Pd4Ag (C2/m), In substituting for Pd (next to 4 Ag and 8 Pd), 1 in 28 by HSE06 -> average DOS within approximately ±0.4 eV of the Fermi level 0.897 states/eV per atom
Zr$_{3}$Ti$_{3}$NiSb$_{2}$ (P31m), vanadium substituting for Ti, 1 in 9 by r2SCAN+SOC -> average DOS within approximately ±0.4 eV of the Fermi level 0.877 states/eV per atom
Hf$_{2}$Zr$_{2}$NbS$_{10}$ (P$\bar{3}$m1), neutral antisite S on the Zr sublattice ($\mathrm{S_{Zr}}$), 45-atom cell by r2SCAN+D3(BJ) -> average DOS within approximately ±0.4 eV of the Fermi level 0.204 states/eV per atom
BaLaO (P4/nmm) by r2SCAN+rVV10 -> average DOS within approximately ±0.4 eV of the Fermi level 1.090 states/eV per atom
β′-Mg$_{9}$Si$_{5}$ by LDA -> average DOS within approximately ±0.4 eV of the Fermi level 0.127 states/eV per atom
Sc$_{3}$Hf$_{4}$Zr$_{4}$ (P$\bar{1}$) by PBEsol -> average DOS within approximately ±0.4 eV of the Fermi level 1.372 states/eV per atom
Nb$_{2}$Zn$_{3}$Ga (R$\bar{3}$m), neutral antisite Ga on the Nb sublattice ($\mathrm{Ga_{Nb}}$), 24-atom cell by rev-vdW-DF2 -> average DOS within approximately ±0.4 eV of the Fermi level 0.472 states/eV per atom
SrMg4Pd2 (P42/mnm), neutral Mg-on-Pd antisite, 28-atom cell by SG4 -> average DOS within approximately ±0.4 eV of the Fermi level 0.433 states/eV per atom
4Hc-TaSe2 (P63mc), Te substituting for Se (site 2 of 4), 1 in 24 by HSE06+D3(BJ) -> average DOS within approximately ±0.4 eV of the Fermi level 0.548 states/eV per atom
CaMg$_{2}$La (Fm$\bar{3}$m), Sc substituting for Ca ($\mathrm{Sc_{Ca}}$), 1 in 8 by PBEsol -> average DOS within approximately ±0.4 eV of the Fermi level 0.970 states/eV per atom
Cu3Au-type Ni$_{3}$Sn, Zr substituting for Ni ($\mathrm{Zr_{Ni}}$), 1 in 24 by r²SCAN -> average DOS within approximately ±0.4 eV of the Fermi level 0.627 states/eV per atom
Au$_{7}$Al$_{3}$ (P6$_{3}$mc), Hg substituting for Al ($\mathrm{Hg_{Al}}$), 1 in 12 by PBEsol -> average DOS within approximately ±0.4 eV of the Fermi level 0.281 states/eV per atom